Task: estimate the HSE06+D3(BJ) result for BiSbSeTe₂ (space group P2/m, #10).
Answer: ΔE_mix vs. R3̄m Sb₂SeTe₂ and R3̄m Bi₂SeTe₂ 1.976 meV per atom